Computed values

According to r²SCAN+rVV10, La$_3$ZrO in Pm-3m has a density of 6.68 g cm⁻³, a formation energy ΔE$_{cp}$ relative to the most competing phases of 86 meV/atom, a cohesive energy of 5.45 eV/atom and an electronic DOS g(E$_F$) of 0.95 per eV per atom.
At the r²SCAN level, NaAg$_6$Al$_6$ in Immm shows a density of 6.08 g cm⁻³, a formation energy ΔE$_{cp}$ relative to the most competing phases of 26 meV/atom, a cohesive energy of 3.11 eV/atom and an electronic DOS g(E$_F$) of 0.29 per eV per atom.